{"formula": "Ge4Te3Se", "sg": "#221", "xc": "HSE", "remark": "doubtful: it includes the strain energy of another functional's geometry", "energy of mixing from GeTe and GeSe in the Fm-3m structure [meV/atom]": 19.22}